Calculated properties

the gas-phase reaction Hf(CH3O)(MeCp)2(CH3) + HOSiH2OSiH2OH → Hf(OSiH2OSiH2OH)(CH3O)(MeCp)2 + CH4, second reactant: a molecular model of a pair of neighbouring silanols; surface modeled: silica by ωB97X-D3(BJ) → H-O distance (shorter reacting bond in the second reactant) 0.96 Å, H-O Mayer bond order (shorter reacting bond in the second reactant) 0.94, H-O distance (longer reacting bond in the second reactant) 0.97 Å
reactant complex of the gas-phase protolysis Co(acac)2 + H2O2 → Co(acac)(OOH) + Hacac, quartet; Hacac: acetylacetone (enol), acac: acetylacetonate by ωB97X-D3(BJ) → separation of the hydrogen and oxygen atoms between which the reaction forms a bond 1.93 angstrom, H-O MBO (bond formed on reaction) 0.05